Calculations on Mn$_3$As (space group Cmcm, #63) (double counting: fixed, kelvin: 600) with r2SCAN+DMFT at 600 K with a fixed double counting yield a magnetic ions' share of the states at the poorer edge of the gap by DMFT, taken as 0 if there is no gap or a wide band sets it of 0.00 %.